H interstitial in low-density amorphous InGaZnO$_4$ (5.53 g/cm³), charge +1, as a hydroxyl whose O is bonded to Ga at 1.93 Å, In at 2.27 Å, with the next O 2.31 Å from H | r2SCAN meta-GGA (remark: a learned potential made the glass; this method's wavenumbers just missed their lab check) | O-H stretching frequency in the harmonic approximation: 3586 cm⁻¹ | O–H bond distance: 0.975 Å | H Bader charge: 0.61 e